Calculated properties

Compound; Space group; Case; Method; Remark; Result
NaBaNb2O6; P4/mmm; -; MACE-MPA-0 (machine-learned potential); -; "C44 66.40 GPa; Poisson's ratio from the Hill-averaged bulk and shear moduli 0.279"
Co5GeSi4; P4/m; -; r²SCAN+rVV10; -; V/N 10.7 Å3/atom
Pt7Cu5; Pmm2; -; HSE06; -; ΔHf -0.17 eV per atom
A15 Nb3Ge; Pm-3n; -; LAK; -; DOS near EF (about ±0.4 eV) 1.064 states/eV per atom
Ba2FeNbO6; Fm-3m; Cl replacing O (Cl_O), on 1 of 24 sublattice sites; N12; "not the ground state; doubtful: the moment doesn't fit the electron count, so bands are partly filled on this k-mesh"; "cell spin magnetic moment 16.07 μ_B; largest single-site spin moment (m_max) 3.783 μ_B"
ordered PbS0.75Se0.25; Pmmn; -; PET-OMat-S (machine-learned potential); -; "GH 25.26 GPa; E_Hill 64.47 GPa; Poisson's ratio from the Hill-averaged bulk and shear moduli 0.276; polycrystalline longitudinal sound velocity 3.302 km/s; polycrystalline transverse sound velocity 1.836 km/s; Debye temperature from elastic wave velocities 200.9 K"
Yb2CdS4; I41/amd; neutral S vacancy defect (Vac_S), 28-atom supercell, referenced to the pure elements; SCAN+rVV10; doubtful: it includes the strain energy of another functional's geometry; E_form 5.77 eV
V3Mo3B4; C2; Nb substituting for V (6-fold site), 1 in 9; LDA; -; DOS near EF (about ±0.4 eV) 0.473 states/eV per atom
AgAu3Sn; C2/c; (001) surface, 9.7 Å film; PBEsol; -; "mean NN distance 2.858 Å; slab thickness between the outermost nuclei 7.409 Å; smallest interatomic separation 2.836 Å"
MgTiRh4Zn2; P4/mmm; neutral Zn vacancy defect (Vac_Zn) (site 2 of 2), 32-atom supercell; HSE06; -; DOS near EF (about ±0.4 eV) 0.355 states/eV per atom
CuS; F-43m; -; r²SCAN; -; DOS near EF (about ±0.4 eV) 0.754 states/eV per atom
Zn2SiO4; I-42m; (100) surface, 7.1 Å film; r²SCAN; -; valence band maximum below the vacuum level 8.01 eV
Co2Ga2Sn; P-3m1; neutral Ga antisite on the Co site (Ga_Co), 30-atom supercell; HSE06; -; DOS near EF (about ±0.4 eV) 0.323 states/eV per atom
Sc2C; P-3m1; -; BEEF-vdW; -; DOS near EF (about ±0.4 eV) 0.847 states/eV per atom
Pd6Ag5Sn; P2/m; neutral Pd antisite on the Ag site (Pd_Ag) (next to 4 Ag and 8 Pd), 24-atom supercell, referenced to the pure elements; HSE06; doubtful: it includes the strain energy of another functional's geometry; E_form 0.20 eV
Ba2ZrRuO6; Fm-3m; neutral Zr antisite on the Ba site (Zr_Ba), 30-atom supercell, referenced to the pure elements; r²SCAN; -; E_form 1.04 eV